Calculated properties

Formula, System, Theory, Remark, ΔE relative to wurtzite [meV per formula unit]
"(Be, Si) co-doped layered hexagonal AlN with 12.5% Be and 12.5% Si on the cation sites, layers held flat", "zero external stress, random alloy modelled by one Al₃₆Be₆Si₆N₄₈ SQS", GGA-PBEsol, not checked against measurements, 233.1
"(Mg, Ti) co-doped layered hexagonal AlN with 12.5% Mg and 12.5% Ti on the cation sites, layers held flat", "zero external stress, random alloy modelled by one Al₃₆Mg₆Ti₆N₄₈ SQS", DFT-LDA, not checked against measurements, 56.8
zincblende Ga₀.₇₅Sc₀.₂₅N with 12.5% Gd cation substitution, "zero external stress, random alloy modelled by one Ga₃₀Sc₁₂Gd₆N₄₈ SQS", r2SCAN meta-GGA, not checked against measurements, 71.1
zincblende Al₀.₆₇Sc₀.₃₃N with 4.17% Lu cation substitution, "zero external stress, random alloy modelled by one Al₃₀Sc₁₆Lu₂N₄₈ SQS", HSE06 on r2SCAN+rVV10 geometries, not checked against measurements, 124.5